DFT results

At the hybrid DFT (HSE06) level, the (11-20) surface of Hf2ZrTiN4 (No. 166) (film thickness 4.7 Å) shows an E_vac − EF of 3.20 eV.
According to DD-r2SCANH, Pb4SSe2Te (No. 10) has a calculated largest energy gap near the Fermi level of 0.644 eV and a calculated gap between the highest occupied and lowest unoccupied levels of 0.644 eV.
At the hybrid DFT (HSE06) level, Ir2O2F3 (No. 15) shows a calculated energy gap of 0.00 eV.
According to hybrid DFT (HSE06), the (100) surface of BaPdP (I41md) (6.6 Å film) has a D(E) averaged from about 0.2 eV below to about 0.2 eV above EF of 0.627 states/eV per atom.